Q: What does DD-RSH-CAM give for a neutral vacancy on the bromine sublattice (VBr) (4-fold site) in rhombohedral KBr3 [R-3m, rhombohedral] (32-atom host supercell)?
A: The theoretical gap between the highest occupied and lowest unoccupied levels is 3.924 eV, the net spin magnetic moment per cell is 1 Bohr magnetons and the maximum site-projected spin moment is 0.369 Bohr magnetons.

Q: What does EAM (force field) give for the rhombohedral TaW2Mo2(0001) surface [R-3m, rhombohedral] (9.1 Å thick)?
A: The surface energy σ is 2.67 J/m2.

Task: estimate the DFT-HSE06 result for hexagonal Mg4IrRhGe2 [P-6m2, hexagonal].
Answer: theoretical band-gap energy 0.00 eV

Task: estimate the DFT-r2SCAN result for a (10-10) surface slab of SrLa2Cu6 (~13 Å slab cut parallel to the {11-20} planes of the hexagonal parent structure).
Answer: E_vac − EF 3.22 eV

Q: What does DFT-PBEsol give for a neutral helium interstitial (He_i) in hexagonal NaO [P63/mmc, hexagonal] (32-atom host supercell)?
A: The theoretical max. energy gap near EF is 1.762 eV and the theoretical gap between the highest occupied and lowest unoccupied levels is 1.762 eV.

Q: What does DFT-r2SCAN give for Zn substituting for Al in YAlGe [I4/mmm] (1 in 10)?
A: The cell parameter a is 4.105 angstrom, the lattice constant c is 14.42 angstrom, the ⟨dNN⟩ (dopant site, 12-fold coordination) is 2.936 angstrom and the ΔV/V (per-atom volumes) is -0.200 %.

Task: estimate the rMS-RPBEl result for the (001) surface of Li2TeS3 [P21/c] (11.5 Å film) (remark: doubtful: it includes the strain energy of another functional's geometry).
Answer: surface energy σ 0.07 J/m2

Task: estimate the r2SCAN+rVV10 result for Pb substituting for Zn in Cu2ZnSiSe4 [Pmn21] (1 in 4).
Answer: substitution energy 1.13 eV

Task: estimate the BLYP+D3(BJ) result for the tetragonal RbNaO(100) surface [P4/nmm, tetragonal] (6.1 Å thick).
Answer: electron affinity χ 0.61 eV

Task: estimate the DFT-r2SCAN result for the monoclinic AgZn4(001) surface [C2/m, monoclinic] (5.5 Å thick).
Answer: E_vac − EF 4.15 eV

Q: What does DFT-PBEsol give for the orthorhombic VPd5(010) surface [Cmmm, orthorhombic] (22.8 Å thick)?
A: The surface energy σ is 1.68 J/m2.

Task: estimate the DFT-r2SCAN result for the (10-10) surface of Ti6Ga2As [P-62m] (6.0 Å film).
Answer: theoretical band-gap energy 0.00 eV

Task: estimate the r2SCAN+D3(BJ)-ATM result for the (10-11) surface of TiAl [R-3m] (10.0 Å film).
Answer: density of states N(E) averaged over approximately EF ± 0.2 eV 0.881 states/eV per atom

Q: What does DFT-PBEsol give for the (001) surface of WV2O6 [P42/mnm] (17.2 Å film) (remark: doubtful: the cells may differ in a second way, such as a distortion that only some of them made, so their differences needn't come from the stated change)?
A: The surface energy σ is 1.18 J/m2.

Q: What does MACE-MPA-0 (machine-learned potential) give for Y substituting for Er in ErAuCu4 [F-43m] (1 in 4)?
A: The substitution energy is 0.07 eV.

Task: estimate the DFT-HSE06 result for MgTi2Sn [P4/mmm].
Answer: E_f -0.19 eV/atom